First-principles data

compound & symmetry & theory & remark & net magnetic moment [μB per atom] \\
\hline
ScAuSi & F$\bar{4}$3m, #216 & r2SCAN & - & 0.00 \\
YCuMg$_{2}$S$_{4}$ & Cmcm, #63 & r2SCAN & - & 0.00 \\
gadolinium hydride oxide (GdHO) & P4/nmm, #129 & r2SCAN & - & 0.00 \\
Ni$_{6}$IrZn$_{3}$Ga$_{2}$ & P1, #1 & r2SCAN & - & 0.00 \\
CaHg$_{3}$Cd$_{3}$O$_{6}$(OH)Cl & C2/m, #12 & r2SCAN+rVV10 & - & 0.00 \\
TiNb$_{3}$In$_{10}$ & Amm2, #38 & r2SCAN & - & 0.00 \\
Ba$_{7}$Ta$_{6}$O$_{21}$ & P6$_{3}$/mmc, #194 & r2SCAN+rVV10 & - & 0.00 \\
CeGdO$_{3}$F & Cmme, #67 & r2SCAN & - & 0.00 \\
eta-TiNi3 & P63/mmc & r2SCAN+rVV10 & - & 0.00 \\
Mg2PtO4 & P1 & r2SCAN & - & 0.00 \\
Mn$_{13}$(As$_{3}$O$_{6}$)$_{4}$(OH)$_{14}$ & P$\bar{1}$, #2 & r2SCAN+U+rVV10 & the magnetic order is undecided & 0.06 \\
calcium metatantalate (CaTa$_{2}$O$_{6}$) & P$\bar{3}$1m, #162 & r2SCAN & - & 0.00 \\